Computed values

Within DFT (r2SCAN), In<sub>2</sub>Ga<sub>2</sub>B<sub>4</sub>AsP<sub>7</sub> [#1] (remark: doubtful: it includes the strain energy of another functional's geometry) is found to have a mixing energy relative to InGaB<sub>2</sub>As<sub>4</sub> and InGaB<sub>2</sub>P<sub>4</sub> in the Cm structure of -6.738 meV atom⁻¹.